SrZnGa2 (space group Cmcm); DFT-r2SCAN; atomic volume 21.2 Å^3/atom
monoclinic Hf4RhPd3 (space group Pm, No. 6); r²SCAN+rVV10; DOS near EF (about ±0.4 eV) 0.711 states/eV per atom
Ir2CoAl, (11-20) thin film, about 8 Å thick, with Cu for the outermost Al; DFT-r2SCAN (remark: doubtful); WF 4.78 eV
tetragonal Ti8Ta(110) slab (space group I4/mmm, No. 139), 12.2 Å film; optPBE-vdW; DOS near EF (about ±0.2 eV) 2.021 states/eV per atom